DFT results

With r2SCAN, we obtain for Pt9Si in Cmmm, orthorhombic a D_calc of 18.91 g/cm³, a crystal binding energy relative to isolated atoms of 5.75 eV/atom and an electronic density of states at the Fermi level N(EF) of 1.01 per eV per atom.
With r²SCAN+rVV10, we obtain for NbO2(ClO2) in P1, triclinic a cell volume per atom of 14.8 Å3/atom.